Cd8S7Se (Pmm2), neutral Cd vacancy (site 5 of 6), 32-atom cell, from the pure elements by PET-OMat-S (machine-learned potential) -> defect formation energy 3.49 eV
Ti2InS (R3m), neutral O interstitial, 28-atom cell, from the pure elements by HSE06 (remark: doubtful: it includes the strain energy of another functional's geometry) -> defect formation energy -2.84 eV
La2Ir3AgGa4 (P-4m2, #115), V_Ir (q = 0) (5-fold site), 30-atom simulation cell, with respect to the elemental phases by SevenNet-l3i5 (machine-learned potential) -> defect formation energy 1.07 eV
Ba2In7Al (P-4m2), neutral Ba vacancy, 30-atom cell, from the pure elements by PBEsol -> defect formation energy 2.97 eV
Pd2Au5Zn (Pbam, #55), Au_Pd (q = 0), 32-atom simulation cell, with respect to the elemental phases by r2SCAN -> defect formation energy 0.49 eV
V6MoFe (P4/mmm), neutral Mo vacancy, 32-atom cell, from the pure elements by PBEsol -> defect formation energy 3.66 eV
GeSi7 (Pmma), neutral Si vacancy (site 5 of 5), 32-atom cell, Si-rich by r2SCAN -> defect formation energy 3.73 eV
MgV4GaC2 (P-6m2), neutral Ga-on-Mg antisite, 32-atom cell, from the pure elements by LDA (remark: doubtful: it includes the strain energy of another functional's geometry) -> defect formation energy -1.03 eV
Sc4TiAl3 (P4/mmm, #123), Ti_Al (q = 0) (site 1 of 3), 32-atom simulation cell, with respect to the elemental phases by HSE06 (remark: doubtful: it includes the strain energy of another functional's geometry) -> defect formation energy 1.88 eV
MnZn2WO6 (R3, #146), Mn_Zn (q = 0) (6-fold site), 40-atom simulation cell, with respect to the elemental phases by r2SCAN (remark: not the ground state) -> defect formation energy -0.85 eV
Ga2AlAsSb2 (Pm, #6), V_Ga (q = 0) (site 4 of 4), 24-atom simulation cell, with respect to the elemental phases by PBEsol (remark: doubtful) -> defect formation energy 2.15 eV
TaRuP (Pnma, #62), P_Ru (q = 0), 24-atom simulation cell, with respect to the elemental phases by r2SCAN -> defect formation energy 3.46 eV
LiHfPtAl (F-43m, #216), V_Pt (q = 0), 32-atom simulation cell, with respect to the elemental phases by rSCAN (remark: doubtful: it includes the strain energy of another functional's geometry) -> defect formation energy 5.70 eV
Li2SnF6 (P42/mnm, #136), H_i (q = 0), 36-atom simulation cell, with respect to the elemental phases by BLYP (remark: doubtful: it includes the strain energy of another functional's geometry) -> defect formation energy 1.33 eV
CaPt2O4 (P42/mmc, #131), Pt_Ca (q = 0), 28-atom simulation cell, with respect to the elemental phases by MACE-MPA-0 (machine-learned potential) -> defect formation energy 7.45 eV
Rh2AgGa2 (P4/mbm, #127), V_Ag (q = 0), 30-atom simulation cell, with respect to the elemental phases by r2SCAN+SOC (remark: doubtful: it includes the strain energy of another functional's geometry) -> defect formation energy 0.33 eV